DFT results

gaseous Cu(dmamp), dmamp: 1-dimethylamino-2-methyl-2-propoxo | PBE0-D3(BJ) | Cu-L bond length (L bound through O): 1.862 Å | Cu-L bond length (L bound through N): 2.050 Å | IAO partial charge of the central Cu atom: 0.63 e | central-atom Cu charge from Bader charge analysis: 0.57 e
transition state of the gas-phase ligand exchange Cu(P(CH3)3)(acac) + AlH3 → CuH(P(CH3)3) + AlH2(acac), singlet path, step 2 of 2; acac: acetylacetonate | ωB97X-D3(BJ) | interatomic distance R(Cu-O) for the bond cleaved during the reaction: 2.36 Å | Mayer bond order of the reaction's scissile Cu–O bond: 0.07 | interatomic distance R(Al-H) for the bond cleaved during the reaction: 1.72 Å | Mayer bond order of the reaction's scissile Al–H bond: 0.59 | Cu–H distance (bond formed in the reaction): 1.75 Å | Cu-H Mayer bond order (bond formed by the reaction): 0.36
product complex of the gas-phase ligand exchange Cu(acac)2 + AlH(CH3)2 → CuH(acac) + Al(acac)(CH3)2, doublet; acac: acetylacetonate | ωB97X-D3(BJ) | interatomic distance R(Cu-O) for the bond cleaved during the reaction: 2.08 Å | Mayer bond order of the reaction's scissile Cu–O bond: 0.26 | interatomic distance R(Al-H) for the bond cleaved during the reaction: 4.26 Å | Mayer bond order of the reaction's scissile Al–H bond: 0.00 | Cu–H distance (bond formed in the reaction): 1.52 Å | Cu-H Mayer bond order (bond formed by the reaction): 0.93
gaseous Cu(OEt) | PBE0-D3(BJ) | Cu-L bond length (L bound through O): 1.771 Å | IAO partial charge of the central Cu atom: 0.59 e | central-atom Cu charge from Bader charge analysis: 0.56 e
gaseous Cu(OH)2⁻, singlet, anion of: dihydroxocopper | ωB97X-D3(BJ) | central atom–ligand distance d(Cu–O): 1.844 Å | oxygen–copper–oxygen angle: 177 °
gaseous Cu(OAc)2 | PBE0-D3(BJ) | Cu-L bond length (L bound through O): 1.962 Å | IAO partial charge of the central Cu atom: 1.23 e | central-atom Cu charge from Bader charge analysis: 1.21 e
gaseous Cu(dmamp)2, dmamp: 1-dimethylamino-2-methyl-2-propoxo | PBE0-D3(BJ) | Cu-L bond length (L bound through O): 1.861 Å | Cu-L bond length (L bound through N): 2.065 Å | IAO partial charge of the central Cu atom: 1.17 e | central-atom Cu charge from Bader charge analysis: 1.10 e
gaseous Cu(dmap), name: (1-dimethylamino-2-propoxo)copper | ωB97X-D3(BJ) | Cu-O internuclear distance: 1.887 Å | Cu-N internuclear distance: 2.070 Å | N–Cu–O valence angle: 96 °
gaseous Cu(hfac)⁺, doublet, cation of: (hexafluoroacetylacetonato)copper | ωB97X-D3(BJ) | central atom–ligand distance d(Cu–O): 1.820 Å | oxygen–copper–oxygen angle: 101 °